DFT results

Task: estimate the r²SCAN+rVV10 result for the (100) surface of monoclinic SrRhPdBi$_{2}$ (P2$_{1}$/m) (top layer Bi, then SrPdBi).
Answer: vacuum work function 3.93 eV

Task: estimate the r²SCAN result for the (001) surface of Zr7S12 (P-1) (ending in Zr over 6 S and 6 Zr).
Answer: vacuum work function 3.19 eV